Q: What does HSE06 on r²SCAN geometries give for an O atom (bonded to 2 In and 1 Ga; 2.91 Å from the defect) at an O vacancy holding two H (charge 0; as two H on metals; the missing O was bonded to 2 In and 2 Ga; nearest metals Ga at 2.0 Å, Ga at 2.0 Å, In at 2.6 Å, In at 2.6 Å and Ga at 3.5 Å) in amorphous In-Ga oxide (In:Ga = 2:1) (remark: such values missed their lab check; a learned potential made the glass)?
A: The ¹⁷O quadrupole coupling constant (C_Q) is 5.69 MHz.

Q: What does LAK on r²SCAN geometries give for an O atom (bonded to 2 In and 2 Ga; 3.32 Å from the defect) at an O vacancy holding one H (charge +1; as H on metal; the missing O was bonded to 1 In, 1 Ga and 1 Zn; nearest metals Ga at 1.8 Å, In at 2.1 Å, Zn at 2.3 Å, Ga at 3.1 Å and In at 3.7 Å) in amorphous In-Ga-Zn oxide (In:Ga:Zn = 3:2:1) (remark: such values missed their lab check; a learned potential made the glass)?
A: The ¹⁷O quadrupole coupling constant (C_Q) is 2.87 MHz.

Q: What does DFT-r2SCAN give for an O atom (bonded to 4 In at 2.18 to 2.31 Å) in amorphous In-Zn oxide (In:Zn = 5:1) (defect-free, quenched sample 6) (remark: such values missed their lab check; a learned potential made the glass)?
A: The ¹⁷O quadrupole coupling constant (C_Q) is 1.79 MHz and the asymmetry parameter η of the electric field gradient tensor is 0.65.

Task: estimate the HSE06 on r²SCAN geometries result for an O atom (bonded to 1 Ga and 2 Zn; 3.24 Å from the defect) at an O vacancy holding one H (charge +1; as H on metal; the missing O was bonded to 1 Ga and 3 Zn; nearest metals Ga at 1.8 Å, Zn at 2.0 Å, Zn at 2.5 Å, Zn at 2.7 Å and Ga at 3.2 Å) in gallium zinc oxide (amorphous, 1 Ga per 5 Zn) (remark: such values missed their lab check; a learned potential made the glass).
Answer: ¹⁷O quadrupole coupling constant (C_Q) 6.09 MHz

Task: estimate the LAK on r²SCAN geometries result for an O atom (bonded to 3 Ga; 2.64 Å from the defect) at an O vacancy holding two H (charge +2; as one H on metal and a hydroxyl; the missing O was bonded to 3 Ga; nearest metals Ga at 1.7 Å, Ga at 2.1 Å, Ga at 2.9 Å, Ga at 3.3 Å and Ga at 3.4 Å) in amorphous Ga2O3 (remark: such values missed their lab check; a learned potential made the glass).
Answer: ¹⁷O quadrupole coupling constant (C_Q) 5.01 MHz

Q: What does LAK on r²SCAN geometries give for an O atom (bonded to 3 In and 1 Ga; 3.96 Å from the defect) at an O vacancy with one H 2.5 Å away (charge -1; as H on metal; the missing O was bonded to 3 In and 1 Zn; the metals nearest to the vacant site are In at 1.6 Å, In at 1.8 Å, Zn at 2.7 Å, In at 2.7 Å and In at 3.3 Å) in amorphous indium gallium zinc oxide with an atomic ratio of In:Ga:Zn = 5:1:3 (remark: such values missed their lab check; a learned potential made the glass; metals trap two of the electrons, and in HSE06 such forms are almost never as stable as charge +1)?
A: The ¹⁷O quadrupole coupling constant (C_Q) is -2.67 MHz.

Task: estimate the DFT-r2SCAN result for an O atom (bonded to 1 In, 1 Ga and 2 Zn at 1.94 to 2.19 Å) in amorphous indium gallium zinc oxide with an atomic ratio of In:Ga:Zn = 1:3:2 (defect-free, melt-quenched sample 6) (remark: such values missed their lab check; a learned potential made the glass).
Answer: ¹⁷O quadrupole coupling constant (C_Q) 1.71 MHz and asymmetry parameter η of the electric field gradient tensor 0.57

Q: What does HSE06 on r²SCAN geometries give for an O atom (bonded to 2 In and 2 Ga; 3.75 Å from the defect) at an O vacancy holding two H (charge +2; as one H on metal and a hydroxyl; the missing O was bonded to 2 In and 1 Ga; nearest metals Ga at 1.9 Å, In at 2.7 Å, Ga at 3.0 Å, Ga at 3.2 Å and In at 3.4 Å) in indium gallium oxide (amorphous, 1 In per 2 Ga) (remark: such values missed their lab check; a learned potential made the glass)?
A: The ¹⁷O quadrupole coupling constant (C_Q) is 3.40 MHz.

Task: estimate the HSE06 on r²SCAN geometries result for an O atom (bonded to 2 In, 1 Ga and 1 Zn at 1.93 to 2.40 Å) in amorphous indium gallium zinc oxide with an atomic ratio of In:Ga:Zn = 2:3:1 (defect-free, melt-quenched sample 7) (remark: such values missed their lab check; a learned potential made the glass).
Answer: ¹⁷O quadrupole coupling constant (C_Q) -2.30 MHz

Q: What does HSE06 on r²SCAN geometries give for an O atom (bonded to 1 In and 3 Zn; 3.44 Å from the defect) at an O vacancy (charge +2; the missing O was bonded to 4 Zn; nearest metals Zn at 2.2 Å, Zn at 2.4 Å, Zn at 2.5 Å, Zn at 2.8 Å and Zn at 3.5 Å) in indium zinc oxide (amorphous, 1 In per 3 Zn) (remark: such values missed their lab check; a learned potential made the glass; the sign means little, as η is near 1)?
A: The ¹⁷O quadrupole coupling constant (C_Q) is 2.29 MHz.

Task: estimate the DFT-r2SCAN result for an O atom (bonded to 2 In, 1 Ga and 1 Zn; 3.83 Å from the defect) at interstitial H (charge -1; as H on metal; nearest metals Zn at 1.6 Å, In at 1.9 Å, Zn at 2.4 Å, Zn at 2.5 Å and Ga at 2.9 Å) in amorphous indium gallium zinc oxide with an atomic ratio of In:Ga:Zn = 2:1:3 (remark: such values missed their lab check; a learned potential made the glass; usually not the lowest form at this charge).
Answer: ¹⁷O quadrupole coupling constant (C_Q) 3.48 MHz and asymmetry parameter η of the electric field gradient tensor 0.55

Task: estimate the DFT-r2SCAN result for an O atom (bonded to 2 Ga and 1 Zn; 3.90 Å from the defect) at interstitial H (charge -1; as a hydroxyl; nearest metals Ga at 2.5 Å, Zn at 2.6 Å, Ga at 2.7 Å, Zn at 2.8 Å and Ga at 3.0 Å) in amorphous Ga-Zn oxide (Ga:Zn = 5:1) (remark: such values missed their lab check; a learned potential made the glass; metals trap two of the electrons).
Answer: ¹⁷O quadrupole coupling constant (C_Q) 5.82 MHz and asymmetry parameter η of the electric field gradient tensor 0.26

Task: estimate the HSE06 on r²SCAN geometries result for an O atom (bonded to 2 Ga and 2 Zn; 2.56 Å from the defect) at interstitial H (charge -1; as a hydroxyl; nearest metals Ga at 2.3 Å, Ga at 2.4 Å, Ga at 2.6 Å, Ga at 2.7 Å and Ga at 2.8 Å) in amorphous indium gallium zinc oxide with an atomic ratio of In:Ga:Zn = 1:4:1 (remark: such values missed their lab check; a learned potential made the glass; metals trap two of the electrons, and in HSE06 such forms are almost never as stable as charge +1; includes a lasting rearrangement of the glass).
Answer: ¹⁷O quadrupole coupling constant (C_Q) -5.22 MHz

Task: estimate the HSE06 on r²SCAN geometries result for an O atom (bonded to 1 In and 3 Zn; 2.69 Å from the defect) at an O vacancy with one H 2.3 Å away (charge -1; as H on metal; the missing O was bonded to 2 In and 2 Zn; the metals nearest to the vacant site are Zn at 1.6 Å, In at 1.8 Å, Zn at 1.9 Å, In at 2.3 Å and Ga at 3.4 Å) in a-InGaZnO₄ model prepared by cooling at 270 K/ps (remark: such values missed their lab check; a learned potential made the glass; it may ionize in a larger cell; metals trap two of the electrons, and in HSE06 such forms are almost never as stable as charge +1).
Answer: ¹⁷O quadrupole coupling constant (C_Q) 2.12 MHz

Q: What does DFT-r2SCAN give for an O atom (bonded to 2 In and 1 Ga; 2.60 Å from the defect) at interstitial H (charge -1; as H on metal; nearest metals In at 1.8 Å, In at 2.1 Å, In at 3.1 Å, Ga at 3.3 Å and Ga at 3.3 Å) in indium gallium oxide (amorphous, 1 In per 1 Ga) (remark: such values missed their lab check; a learned potential made the glass; usually not the lowest form at this charge; includes a lasting rearrangement of the glass)?
A: The ¹⁷O quadrupole coupling constant (C_Q) is 4.98 MHz and the asymmetry parameter η of the electric field gradient tensor is 0.44.

Q: What does LAK on r²SCAN geometries give for an O atom (bonded to 3 In and 1 Ga; 2.79 Å from the defect) at an O vacancy holding two H (charge 0; as two H on metals; the missing O was bonded to 1 In and 2 Ga; nearest metals Ga at 2.0 Å, In at 2.0 Å, Ga at 2.4 Å, Ga at 3.0 Å and Ga at 3.2 Å) in indium gallium oxide (amorphous, 1 In per 5 Ga) (remark: such values missed their lab check; a learned potential made the glass)?
A: The ¹⁷O quadrupole coupling constant (C_Q) is 3.16 MHz.

Q: What does LAK on r²SCAN geometries give for an O atom (bonded to 1 In, 1 Ga and 1 Zn; 3.62 Å from the defect) at an O vacancy holding one H (charge -1; as H on metal; the missing O was bonded to 1 In, 1 Ga and 2 Zn; nearest metals In at 1.7 Å, Zn at 2.1 Å, Zn at 2.2 Å, Ga at 2.6 Å and Ga at 3.5 Å) in amorphous indium gallium zinc oxide with an atomic ratio of In:Ga:Zn = 1:1:2 (remark: such values missed their lab check; a learned potential made the glass; metals trap two of the electrons, and in HSE06 such forms are almost never as stable as charge +1)?
A: The ¹⁷O quadrupole coupling constant (C_Q) is 3.44 MHz.

Task: estimate the DFT-r2SCAN result for an O atom (bonded to 2 In and 2 Zn; 3.07 Å from the defect) at an O vacancy (charge 0; the missing O was bonded to 4 Zn; nearest metals Zn at 1.7 Å, Zn at 1.7 Å, Zn at 1.8 Å, Zn at 2.4 Å and Zn at 3.2 Å) in indium zinc oxide (amorphous, 1 In per 5 Zn) (remark: such values missed their lab check; a learned potential made the glass).
Answer: ¹⁷O quadrupole coupling constant (C_Q) -1.86 MHz and asymmetry parameter η of the electric field gradient tensor 0.82

Q: What does DFT-r2SCAN give for an O atom (bonded to 2 Ga and 1 Zn at 1.81 to 2.08 Å) in gallium zinc oxide (amorphous, 1 Ga per 2 Zn) (defect-free, melt-quenched sample 7) (remark: such values missed their lab check; a learned potential made the glass; the sign means little, as η is near 1)?
A: The ¹⁷O quadrupole coupling constant (C_Q) is -4.81 MHz and the asymmetry parameter η of the electric field gradient tensor is 0.98.

Q: What does DFT-r2SCAN give for an O atom (bonded to 4 In; 2.85 Å from the defect) at interstitial H (charge -1; as H on metal; nearest metals In at 1.8 Å, Ga at 2.1 Å, In at 2.7 Å, In at 2.9 Å and In at 3.3 Å) in indium gallium oxide (amorphous, 3 In per 1 Ga) (remark: such values missed their lab check; a learned potential made the glass; usually not the lowest form at this charge)?
A: The ¹⁷O quadrupole coupling constant (C_Q) is -1.85 MHz and the asymmetry parameter η of the electric field gradient tensor is 0.69.

Task: estimate the HSE06 on r²SCAN geometries result for an O atom (bonded to 2 Ga and 1 Zn; 2.53 Å from the defect) at an O vacancy (charge 0; the missing O was bonded to 1 Ga and 3 Zn; nearest metals Zn at 1.5 Å, Zn at 1.6 Å, Zn at 1.9 Å, Ga at 1.9 Å and Zn at 3.7 Å) in gallium zinc oxide (amorphous, 1 Ga per 1 Zn) (remark: such values missed their lab check; a learned potential made the glass).
Answer: ¹⁷O quadrupole coupling constant (C_Q) -5.27 MHz

Q: What does LAK on r²SCAN geometries give for an O atom (bonded to 2 In and 2 Zn; 2.75 Å from the defect) at interstitial H (charge -1; as H on metal; nearest metals Zn at 1.6 Å, In at 1.9 Å, In at 3.0 Å, In at 3.4 Å and In at 3.5 Å) in amorphous indium gallium zinc oxide with an atomic ratio of In:Ga:Zn = 3:1:1 (remark: such values missed their lab check; a learned potential made the glass; usually not the lowest form at this charge)?
A: The ¹⁷O quadrupole coupling constant (C_Q) is 1.95 MHz.

Task: estimate the DFT-r2SCAN result for an O atom (bonded to 2 In and 2 Zn at 1.99 to 2.20 Å) in indium zinc oxide (amorphous, 2 In per 1 Zn) (defect-free, melt-quenched sample 5) (remark: such values missed their lab check; a learned potential made the glass).
Answer: ¹⁷O quadrupole coupling constant (C_Q) 3.89 MHz and asymmetry parameter η of the electric field gradient tensor 0.15

Q: What does DFT-r2SCAN give for an O atom (bonded to 2 Ga at 1.80 to 1.83 Å) in gallium zinc oxide (amorphous, 2 Ga per 1 Zn) (defect-free, melt-quenched sample 6) (remark: such values missed their lab check; a learned potential made the glass)?
A: The ¹⁷O quadrupole coupling constant (C_Q) is -5.24 MHz and the asymmetry parameter η of the electric field gradient tensor is 0.41.

Q: What does LAK on r²SCAN geometries give for an O atom (bonded to 4 In; 3.14 Å from the defect) at interstitial H (charge +1; as a hydroxyl; nearest metals In at 2.6 Å, In at 2.7 Å, In at 2.8 Å, In at 2.9 Å and In at 2.9 Å) in amorphous In2O3 (remark: such values missed their lab check; a learned potential made the glass)?
A: The ¹⁷O quadrupole coupling constant (C_Q) is 1.21 MHz.

Task: estimate the HSE06 on r²SCAN geometries result for an O atom (bonded to 4 Zn; 2.79 Å from the defect) at an O vacancy holding one H (charge +1; as H on metal; the missing O was bonded to 1 In and 2 Zn; nearest metals Zn at 1.8 Å, In at 2.1 Å, Zn at 2.4 Å, Zn at 3.4 Å and Zn at 3.5 Å) in indium zinc oxide (amorphous, 1 In per 1 Zn) (remark: such values missed their lab check; a learned potential made the glass; the structure isn't a minimum in HSE06).
Answer: ¹⁷O quadrupole coupling constant (C_Q) 3.24 MHz

Task: estimate the LAK on r²SCAN geometries result for an O atom (bonded to 2 In and 2 Zn; 3.69 Å from the defect) at an O vacancy holding one H (charge -1; as H on metal; the missing O was bonded to 2 In and 2 Zn; nearest metals Zn at 1.9 Å, In at 2.1 Å, In at 2.3 Å, Zn at 2.7 Å and Zn at 3.2 Å) in indium zinc oxide (amorphous, 1 In per 2 Zn) (remark: such values missed their lab check; a learned potential made the glass; it may ionize in a larger cell; metals trap two of the electrons, and in HSE06 such forms are almost never as stable as charge +1).
Answer: ¹⁷O quadrupole coupling constant (C_Q) 1.17 MHz

Task: estimate the DFT-r2SCAN result for an O atom (bonded to 4 In; 2.68 Å from the defect) at interstitial H (charge -1; as H on metal; nearest metals In at 1.9 Å, In at 2.0 Å, In at 2.7 Å, In at 2.9 Å and In at 3.5 Å) in amorphous indium gallium zinc oxide with an atomic ratio of In:Ga:Zn = 4:1:1 (remark: such values missed their lab check; a learned potential made the glass; usually not the lowest form at this charge).
Answer: ¹⁷O quadrupole coupling constant (C_Q) -2.78 MHz and asymmetry parameter η of the electric field gradient tensor 0.68

Q: What does LAK on r²SCAN geometries give for an O atom (bonded to 2 Ga and 2 Zn; 3.44 Å from the defect) at an O vacancy holding one H (charge +1; as H on metal; the missing O was bonded to 1 Ga and 3 Zn; nearest metals Zn at 1.6 Å, Ga at 2.3 Å, Zn at 2.5 Å, Ga at 3.0 Å and Zn at 3.2 Å) in amorphous indium gallium zinc oxide with an atomic ratio of In:Ga:Zn = 1:3:6 (remark: such values missed their lab check; a learned potential made the glass)?
A: The ¹⁷O quadrupole coupling constant (C_Q) is 3.56 MHz.

Task: estimate the DFT-r2SCAN result for an O atom (bonded to 2 In and 1 Ga at 1.86 to 2.19 Å) in amorphous indium gallium zinc oxide with an atomic ratio of In:Ga:Zn = 2:1:1 (defect-free, melt-quenched sample 8) (remark: such values missed their lab check; a learned potential made the glass).
Answer: ¹⁷O quadrupole coupling constant (C_Q) 3.60 MHz and asymmetry parameter η of the electric field gradient tensor 0.50